We ran r2SCAN meta-GGA on cubic Cd$_{4}$Ag$_{3}$F$_{12}$ in Im-3 and found that its local magnetic moment on Ag is 0.22 μ_B.

We ran r2SCAN meta-GGA on ZrCoRu2C in P4/mmm and found that its local magnetic moment on Zr is -0.11 μ_B, its local magnetic moment on Co is 1.10 μ_B and its local magnetic moment on Ru is 0.15 μ_B.